Computed values

With PBEsol, we obtain for In5Rh2Ba(010) surface (Immm) (15.6 Å film) a surface energy per unit area of 0.94 J/m2. With r²SCAN, we obtain for PtCs3O4(100) surface (I4/mmm) (16.8 Å film) a surface energy per unit area of 0.44 J/m2. Calculations on the (11-20) surface of SrAgP (P63/mmc) (4.4 Å film) with LDA (remark: doubtful: it includes the strain energy of another functional's geometry) yield a surface energy per unit area of 1.08 J/m2. With SevenNet-l3i5 (machine-learned potential), we obtain for CoMn5(100) surface (Cmmm) (7.0 Å film) a surface energy per unit area of 2.65 J/m2. With r²SCAN, we obtain for Bi2AgSe3Cl(010) surface (P21/m) (4.1 Å film) (remark: doubtful: it includes the strain energy of another functional's geometry) a surface energy per unit area of 0.24 J/m2. Calculations on CoScP(010) surface (Pnma) (9.3 Å film) with r²SCAN yield a surface energy per unit area of 2.16 J/m2. With PBEsol, we obtain for the (11-20) surface of BaPd2Ga (R-3m) (4.4 Å film) a surface energy per unit area of 0.98 J/m2. With r²SCAN, we obtain for PtCo(100) surface (P4/nmm) (10.7 Å film) a surface energy per unit area of 2.05 J/m2. Calculations on Al4Ir2Mn(0001) surface (R-3m) (6.7 Å film) with rev-vdW-DF2 (remark: doubtful: it includes the strain energy of another functional's geometry) yield a surface energy per unit area of 1.87 J/m2. With HSE06, we obtain for the (11-20) surface of CdZn3Te4 (R3m) (6.5 Å film) a surface energy per unit area of 0.27 J/m2. With r²SCAN, we obtain for Ca3Sr2Ba4(100) surface (C2/m) (9.4 Å film) a surface energy per unit area of 0.40 J/m2. With r²SCAN, we obtain for ordered In0.5Ga0.5As(100) surface (P-4m2) (6.2 Å film) a surface energy per unit area of 0.67 J/m2.